Calculations on a Xe atom (no bond to the surface) of reacted XeF2 (split into Xe (with no bond to the surface) and 2 × F (on Si)) on Cl-covered Si(100)-p(2×1) with all dimers doubly occupied (one Cl per dimer Si) (adsorbate coverage of 0.85 per nm²) with r2SCAN ΔSCF on r2SCAN+rVV10 geometries (remark: its lab check passed, but had no case like this; other products may be lower) yield a core-level Xe 3d5/2 binding energy (from the vacuum level of the adsorbate-free surface, calibrated to one measured line) of 675.49 eV.

With RPBE ΔSCF on r2SCAN+rVV10 geometries, we obtain for a Xe atom (no bond to the surface) of reacted XeF2 (split into Xe (with no bond to the surface), F (on Ru) and HF (with H from the slab, with no bond to the surface)) on Ru(0001) with 1 ML of H in fcc sites (adsorbate coverage of 0.99 per nm²) (remark: its lab check passed, but had no case like this; other products may be lower) a core-level Xe 3d5/2 binding energy (from the Fermi level, calibrated to one measured line) of 669.83 eV.

With r2SCAN ΔSCF on r2SCAN+rVV10 geometries, we obtain for a Xe atom (bonded to Mo of the surface) of reacted XeF2 (split into Xe (on Mo) and 2 × F (on Mo)) on bare Mo(110) (coverage 0.89 per nm²) (remark: its lab check passed, but had no case like this; other products may be lower) a core-level Xe 3d5/2 binding energy (from the Fermi level, calibrated to one measured line) of 670.60 eV.

With RPBE ΔSCF on r2SCAN+rVV10 geometries, we obtain for a Xe atom (no bond to the surface) of reacted XeF2 (split into Xe (with no bond to the surface) and 2 × F (on Co)) on adsorbate-free Co (0001) facet (adsorbate coverage of 1.19 per nm²) (remark: its lab check passed, but had no case like this; other products may be lower) a core-level Xe 3d5/2 binding energy (from the Fermi level, calibrated to one measured line) of 670.09 eV.